Calculated properties

| Formula | System | Method | Remark | Result |
|---|---|---|---|---|
| hydroxylated (0001) surface of α-Al2O3 with a bridging OH density of 15.3 nm⁻² | surface O atom (bonded to H and 2 Al, and to Si of the adsorbate; level with the adsorbate-free surface's top heavy atom) beside the adsorbed product of the step O-H* + O-SiCl3* → (O)2SiCl2* + HCl (earlier: SiCl4 binds at O-H and loses Cl as HCl), coverage 0.73 per nm² | PBEsol ΔSCF on r2SCAN+rVV10 geometries | its lab check passed, but had no case like this; the product may have lower forms | binding energy Eb of the oxygen 1s level with respect to the vacuum level of the surface without adsorbates (calibrated to one measured line) 536.59 eV; ΔEB(O 1s) relative to the substrate line 2.25 eV |
| hydroxylated wurtzite ZnO(0001), with 5.6 bridging OH per nm² | surface O atom (bonded to H and Zn; accepting an H bond from N; 0.7 Å above the adsorbate-free surface's top heavy atom) beside the adsorbed product of the step OH* + N2H4 → NHNH2* + H2O, coverage 0.92 per nm² | PBEsol ΔSCF on r2SCAN+rVV10 geometries | the slab has an unscreened polarization field; the slab's own field lowers the top's lines by roughly 0.2 eV against the substrate's; the product may have lower forms | binding energy Eb of the oxygen 1s level with respect to the vacuum level of the surface without adsorbates (calibrated to one measured line) 533.94 eV; ΔEB(O 1s) relative to the substrate line 0.42 eV |
| α-cristobalite SiO2(101) surface with 4.9 single silanol groups per nm² | surface O atom (bonded to Si, and to Ni of the adsorbate; 0.2 Å below the adsorbate-free surface's top heavy atom) beside the adsorbed product of the step O-Ni(acac)* + N2H4 → O-Ni(NHNH2)* + Hacac (earlier: Ni(acac)2 binds at O-H and loses acac as Hacac), coverage 0.61 per nm² | r2SCAN ΔSCF on r2SCAN+rVV10 geometries | its lab check passed, but had no case like this; the product may have lower forms | binding energy Eb of the oxygen 1s level with respect to the vacuum level of the surface without adsorbates (calibrated to one measured line) 535.73 eV; ΔEB(O 1s) relative to the substrate line -2.24 eV; initial-state term of ΔEB(O 1s) relative to the substrate line -1.68 eV; final-state (screening) contribution to the O 1s binding energy shift from the substrate line -0.56 eV |
| HfO2(-111) (monoclinic, hydroxylated, 2.3 terminal OH nm⁻² + 2.3 bridging OH nm⁻²) | surface O atom (bonded to Hf, and to Ti of the adsorbate; level with the adsorbate-free surface's top heavy atom) beside the adsorbed product of the step O-H* + O-Ti(OiPr)3* → (O)2Ti(OiPr)2* + iPrOH (earlier: Ti(OiPr)4 binds at O-H and loses OiPr as iPrOH), coverage 0.76 per nm² | r2SCAN ΔSCF on r2SCAN+rVV10 geometries | its lab check passed, but had no case like this; the product may have lower forms | binding energy Eb of the oxygen 1s level with respect to the vacuum level of the surface without adsorbates (calibrated to one measured line) 534.75 eV; ΔEB(O 1s) relative to the substrate line -0.45 eV; initial-state term of ΔEB(O 1s) relative to the substrate line -0.30 eV; final-state (screening) contribution to the O 1s binding energy shift from the substrate line -0.15 eV |
| hydroxylated anatase TiO2(001), with 4.7 terminal OH per nm² | surface O atom (bonded to Ti, and to Ti of the adsorbate; level with the adsorbate-free surface's top heavy atom; one of 2 alike) beside the adsorbed product of the step O-H* + O-TiI3* → (O)2TiI2* + HI (earlier: TiI4 binds at O-H and loses I as HI), coverage 0.78 per nm² | HSE06 ΔSCF on r2SCAN+rVV10 geometries | its lab check passed, but had no case like this; the real surface's full reconstruction is left out; the product may have lower forms | binding energy Eb of the oxygen 1s level with respect to the vacuum level of the surface without adsorbates (calibrated to one measured line) 536.00 eV; ΔEB(O 1s) relative to the substrate line 0.25 eV |
| hydroxyl-covered monoclinic ZrO2(-111) with a bridging OH density of 4.5 × 10¹⁴ cm⁻² | surface O atom (bonded to 3 Zr, and to C of the adsorbate; 1.2 Å below the adsorbate-free surface's top heavy atom) beside intact adsorbed CO2, coverage 0.75 per nm² | PBEsol ΔSCF on r2SCAN+rVV10 geometries | its lab check passed, but had no case like this; a bond of the surface opens | binding energy Eb of the oxygen 1s level with respect to the vacuum level of the surface without adsorbates (calibrated to one measured line) 536.82 eV; ΔEB(O 1s) relative to the substrate line 1.99 eV |
| OH-terminated β-Ga2O3(010) with 5.8 terminal and 5.8 bridging hydroxyls per nm² | O atom (in C5H7O2; bonded to C, and to Ga of the surface; accepting an H bond from O) of reacted acetylacetone (enol) (split into C5H7O2 (on Ga) and H (on O)), coverage 0.73 per nm² | HSE06 ΔSCF on r2SCAN+rVV10 geometries | its lab check passed, but had no case like this; other products may be lower | binding energy Eb of the oxygen 1s level with respect to the vacuum level of the surface without adsorbates (calibrated to one measured line) 536.56 eV; ΔEB(O 1s) relative to the substrate line 0.80 eV |
| 0.25 ML O(fcc)/Pt(111)-(2×2) | surface O atom (bonded to 3 Pt, and to Si of the adsorbate; 0.2 Å above the adsorbate-free surface's top heavy atom) beside reacted SiMe3Cl (split into C3H9Si (on O) and Cl (on Pt)), coverage 0.94 per nm² | r2SCAN ΔSCF on r2SCAN+rVV10 geometries | its lab check passed, but had no case like this; other products may be lower | O 1s binding energy (referenced to the Fermi level, calibrated to one measured line) 530.34 eV |